Within r2SCAN+rVV10 with HSE06 band edges, a vacant gallium site in Ga2GeTe (I-42d, tetragonal) (remark: further charges may be stable) is found to have an emission width at 300 K (hole capture at charge -2) of 0.20 eV.